At the HSE06@PBE level, PtSn$_{3}$S$_{8}$ (R$\bar{3}$m) (remark: doubtful: the step to a band edge, which was taken from another method's bands, may not hold here) shows a calculated energy band gap of 1.79 eV.
At the AM05 level, AlGa$_{3}$In$_{2}$P$_{6}$ (P3m1) shows a calculated energy band gap of 0.84 eV.